{"compound": "4H-silicon carbide", "system": "pair made of a substitutional magnesium impurity at the silicon site and a substitutional gallium impurity at the silicon site, 4H polytype, charge -1, spin 1, on the hexagonal site of Si and the quasi-cubic site of Si, about C1 symmetry, nucleus: C with 3 Si at 1.82 to 1.84 Å and 1 Mg at 2.10 Å, 3.33 Å from the atom with the most spin", "method": "PBEsol on HSE06 geometries", "remark": "the ground state is unsure", "isotropic ¹³C hyperfine coupling a [MHz]": 4.50, "axial ¹³C hyperfine coupling b (A∥ = a + 2b) [MHz]": 3.36, "net spin on the atom (in its Voronoi cell) [electrons]": 0.080}